First-principles data

monoclinic S2Si [P2_1/c] | PBE+D3(BJ) | average spacing between adjacent layers 5.978 Å
hexagonal LiNbO2 [P6_3/mmc], (11-20) surface plane, 7.2 Å film | hybrid DFT (HSE06) | ionization energy 3.27 eV
TiNiGe2 [Pmn21], (100) surface, 7.7 Å film | MACE-MPA-0 (machine-learned potential) | γ_surf 1.24 J/m^2
trigonal ordered Ga0.625Al0.375Se [P3m1] | PBE+D3(BJ) | calculated maximum gap around the Fermi energy 0.990 eV | calculated energy gap between occupied and unoccupied states 0.990 eV
Na3As-type Na3Sb | DFT (r2SCAN) | a 5.332 Å | unit-cell edge length c 9.489 Å [observed: a = 5.366, c = 9.515 Å (hexagonal)]
PdAl2 [Fm-3m], (111) surface, 6.9 Å film | DFT (PBE) | γ_surf 1.13 J/m^2
trigonal As2Ga3P [P3m1] | DFT (PBEsol) | volume 21.8 Å³/atom
B2 AlNi, (110) surface plane, 8.2 Å film | DFT (PBE) | γ_surf 1.58 J/m^2
monoclinic Ni3Sn4 [C2/m], (001) surface plane, 5.1 Å film | PET-OMat-S (machine-learned potential) | γ_surf 0.80 J/m^2
trigonal ordered ZnS0.5Se0.5 [P3m1], neutral Zn-site vacancy (VZn) (site 4 of 6), 48-atom cell, from the pure elements | DFT (PBE) (remark: doubtful: it includes the strain energy of another functional's geometry) | formation energy 3.26 eV
Hf2TiMoC4 [C2/m], (010) surface, 6.3 Å film | DFT (PBEsol) | DOS within ~0.2 eV of EF 0.404 states/eV per atom
CdO [F-43m] | PBE0 | calculated energy band gap 1.69 eV [observed: CdO (phase not stated): band gap = 0.84 eV (low-temperature data where available)]
tetragonal O4SiW [P-4m2] | RPBE | calculated energy band gap 0.00 eV
monoclinic AsPS6Zr [Pm] | HSE06@PBE | calculated energy band gap 2.21 eV
PdPtHgTe3 [C2/m] | PET-OMat-S (machine-learned potential) | ΔHf -0.35 eV atom⁻¹
monoclinic P2W, (110) surface plane, 11.6 Å film | DFT (PBEsol) | E_vac − EF 4.96 eV
rhombohedral C3Nb4 [R-3m], neutral C-site vacancy (VC) (site 2 of 2), 28-atom cell | DFT (PBEsol) | mean outward relaxation of the nearest neighbours around the defect 0.037 Å | largest atomic shift in the host crystal 0.049 Å
Nb2C [Pnma], (100) surface, 5.4 Å film | DFT (r2SCAN) | E_vac − EF 3.31 eV
orthorhombic Al2AsGaP2 [Imm2], (010) surface plane, 3.9 Å film | DFT (PBEsol) | electron affinity (EA) 3.73 eV
ZnTe [F-43m], (110) surface, 4.3 Å film | DFT (PBE) | electron affinity (EA) 2.95 eV [observed: ZnTe (cubic, F-43m): electron affinity = 3.5 eV]
hexagonal Ge2V [P6_222], (0001) surface plane, 8.8 Å film | DFT-LDA | DOS within ~0.2 eV of EF 0.967 states/eV per atom | spin polarization ratio near the Fermi energy -4.41 % | largest local spin magnetic moment μ_spin 0.900 μ_B
AgGaBr4 [C2/m], sheet, 1 layer | PET-OMat-S+D3(BJ) (machine-learned potential) | energy of cleavage 0.23 J/m^2
rock-salt CSn, (001) surface plane, 11.9 Å film | PET-OMat-S (machine-learned potential) | γ_surf 0.67 J/m^2
o-HfO2 [Pca2_1], (100) surface plane, 5.2 Å film | DFT (PBE) | electron affinity (EA) 3.25 eV [observed: HfO2 (phase not stated): electron affinity = 2.5 eV]